First-principles data

When the complex formed by La incorporated on the Al sublattice and Si incorporated on the Al sublattice (La_Al–Si_Al) in alpha-Al2O3 (charge 0, spin 1/2, about C1 symmetry, nucleus: Al with 6 O at 1.71 to 2.05 Å, 3.91 Å from the atom with the most spin) is calculated with r2SCAN on HSE06 geometries (remark: this charge is never the stable one), the quadrupole coupling eQVzz/h of ²⁷Al is -13.8 MHz and the net spin on the atom (in its Voronoi cell) is 0.010 electrons. We ran PBEsol on HSE06 geometries on the complex formed by Sc incorporated on the Al sublattice and an Al vacancy defect (Sc_Al–Vac_Al) in AlN (charge 0, spin 3/2, about Cs symmetry, nucleus: Al with 4 N at 1.88 to 1.89 Å, 1.89 Å from the atom with the most spin, mean of 2 alike) and found that its quadrupole coupling eQVzz/h of ²⁷Al is 2.88 MHz and its net spin on the atom (in its Voronoi cell) is 0.006 electrons.